Q: What does RPBE give for the (100) facet of AgO₄I [I4̄2m] (5.2 Å slab)?
A: The EA is 5.57 eV.

Q: What does r2SCAN give for SnSi5C2 [P-42m] (remark: doubtful: the cell and its end members may not have kept one structure)?
A: The enthalpy of mixing ΔH_mix from the P4̄3m end members Sn₃Si₅ and Si₅C₃ is 301.3 meV/atom.

Q: What does LDA give for an iodine substitutional on selenium (next to 3 Hf) in HfSnSe₄ [P3̄m1] (site fraction 1/16)?
A: The calculated largest spacing between adjacent energy levels near the Fermi level is 0.401 eV and the calculated electronic gap between occupied and empty levels is 0.000 eV.

Task: estimate the PBEsol result for N substituting for O (next to 1 Ti and 2 V) in HfTiV2O8 [Immm] (4.17% N).
Answer: lattice parameter along the a axis 5.948 Å, b-axis length 6.453 Å, unit-cell edge length c 6.733 Å, average of the 3 shortest interatomic distances from the doping site 1.988 Å and change in average atomic volume 2.164 %

Task: estimate the non-SCC DFTB (tight binding) result for the (100) facet of Si₂CN₄ [Aea2] (5.5 Å slab).
Answer: surface formation energy 0.69 J/m2

Task: estimate the PBE0@PBE result for a two-dimensional crystal of Sn₅ZnO₆ [Pmm2] (2L) (remark: doubtful).
Answer: EA 2.45 eV

Q: What does PBE give for the (101) surface of bct C [I4/mmm] (4.3 Å film, hydrogen-capped)?
A: The EA is 0.99 eV.

Q: What does r2SCAN give for the (11-20) surface of Ag2CuIn [P3m1] (4.5 Å film) (remark: doubtful: it includes the strain energy of another functional's geometry)?
A: The surface formation energy is 0.78 J/m2.

Q: What does r2SCAN give for HfNb8N9 [Imm2] (close pair)?
A: The calculated largest spacing between adjacent energy levels near the Fermi level is 0.480 eV and the calculated electronic gap between occupied and empty levels is 0.000 eV.

Task: estimate the PBEsol result for FeCo₄ [I4/mmm].
Answer: bulk modulus 224 GPa

Q: What does r2SCAN give for Y₃ScB₈ [P6/mmm]?
A: The enthalpy of formation is -0.69 eV/atom.

Q: What does optB88-vdW give for a two-dimensional crystal of In₄Ga₂TeSe₅ [Cm] (1-layer-thick film)?
A: The calculated band gap Eg is 1.09 eV.